* ordered Ge0.3Si0.7 (R3m, no. 160): PBEsol unit-cell parameter a 3.888 Å, lattice constant c 47.58 Å, mass density 3.314 g cm⁻³, average nearest-neighbour interatomic distance 2.363 Å
* CsClF (I4/mmm, no. 139): r2SCAN unit-cell parameter a 4.257 Å, lattice constant c 19.04 Å, mass density 3.608 g cm⁻³, average nearest-neighbour interatomic distance 2.477 Å
* HfPt3S8 (P-3m1, no. 164): r2SCAN+rVV10 unit-cell parameter a 3.567 Å, lattice constant c 21.33 Å, mass density 7.207 g cm⁻³, average nearest-neighbour interatomic distance 2.426 Å
* Lu2AsBi (R-3m, no. 166): r2SCAN unit-cell parameter a 4.169 Å, lattice constant c 20.80 Å, mass density 10.08 g cm⁻³, average nearest-neighbour interatomic distance 2.922 Å, shortest As nearest-neighbour distance 2.874 Å, maximum first-shell bond length around arsenic 2.874 Å
* Mg2CdZnO4 (I-42m), +0.8% biaxial strain in the (001) plane: r2SCAN unit-cell parameter a 4.746 Å, lattice constant c 9.117 Å, mass density 4.696 g cm⁻³, average nearest-neighbour interatomic distance 2.006 Å, shortest Cd nearest-neighbour distance 2.189 Å, maximum first-shell bond length around cadmium 2.189 Å
* CsF2 (I4/mmm, no. 139): r2SCAN unit-cell parameter a 4.176 Å, lattice constant c 7.300 Å, mass density 4.458 g cm⁻³, average nearest-neighbour interatomic distance 2.234 Å
* MoBr6 (P-31m, no. 162): r2SCAN+D3(BJ) unit-cell parameter a 6.352 Å, lattice constant c 5.798 Å, mass density 4.716 g cm⁻³, average nearest-neighbour interatomic distance 2.463 Å, shortest Br nearest-neighbour distance 2.463 Å, maximum first-shell bond length around bromine 2.463 Å
* CaAg2In (Fm-3m), at 3 GPa: r2SCAN unit-cell parameter a 6.902 Å, mass density 7.487 g cm⁻³, average nearest-neighbour interatomic distance 2.989 Å, shortest Ag nearest-neighbour distance 2.989 Å, maximum first-shell bond length around silver 2.989 Å, ΔV/V0 -4.259 %
* Tl3TeCl (C2/m, no. 12): r2SCAN+rVV10 unit-cell parameter a 12.10 Å, b 4.404 Å, lattice constant c 13.09 Å, mass density 7.526 g cm⁻³, average nearest-neighbour interatomic distance 3.129 Å, cell angle beta (conventional cell) 100.9 °
* In2Ga2N3As (Pmm2), +3.6% biaxial strain in the (010) plane: r2SCAN unit-cell parameter a 3.605 Å, b 3.518 Å, lattice constant c 10.48 Å, mass density 6.072 g cm⁻³, average nearest-neighbour interatomic distance 2.135 Å, shortest N nearest-neighbour distance 2.030 Å
* Cu2MnSnSSe3 (Cm): r2SCAN unit-cell parameter a 8.044 Å, b 8.055 Å, lattice constant c 6.907 Å, mass density 5.189 g cm⁻³, average nearest-neighbour interatomic distance 2.373 Å, cell angle beta (conventional cell) 125.4 °
* B2AsSb (P-4m2, no. 115), uniaxial [001] strain of -1.5%: r2SCAN unit-cell parameter a 3.561 Å, lattice constant c 4.968 Å, mass density 5.755 g cm⁻³, average nearest-neighbour interatomic distance 2.143 Å, shortest B nearest-neighbour distance 2.114 Å, maximum first-shell bond length around boron 2.231 Å
* Cu5In (C2/m, no. 12): r2SCAN unit-cell parameter a 4.557 Å, b 8.027 Å, lattice constant c 4.513 Å, mass density 9.164 g cm⁻³, average nearest-neighbour interatomic distance 2.575 Å, cell angle beta (conventional cell) 108.3 °
* CdIn2SiAs4 (I-42m, no. 121): r2SCAN unit-cell parameter a 6.013 Å, lattice constant c 11.58 Å, mass density 5.312 g cm⁻³, average nearest-neighbour interatomic distance 2.472 Å
* Pd8TeS (P-4): r2SCAN unit-cell parameter a 5.293 Å, lattice constant c 5.721 Å, mass density 10.48 g cm⁻³, average nearest-neighbour interatomic distance 2.429 Å, shortest S nearest-neighbour distance 2.398 Å, maximum first-shell bond length around sulfur 2.433 Å
* Ba4SeTe3 (Cmmm): r2SCAN unit-cell parameter a 9.852 Å, b 13.92 Å, lattice constant c 4.920 Å, mass density 4.975 g cm⁻³, average nearest-neighbour interatomic distance 3.446 Å, shortest Te nearest-neighbour distance 3.482 Å